vdW-DF3-opt2 run on yttrium orthovanadate (space group I4_1/amd) finished: heat of formation = -3.24 eV/atom
MS2 run on orthorhombic perovskite silver niobate (space group Pbcm) finished: heat of formation = -1.88 eV/atom
PBE+D3 run on Ge2Hf3 (space group P4/mbm) finished: heat of formation = -0.77 eV/atom
HSE06 hybrid DFT run on chalcopyrite cadmium germanium arsenide finished: heat of formation = -0.14 eV/atom [measured: formation enthalpy = -64.8 kJ/mol]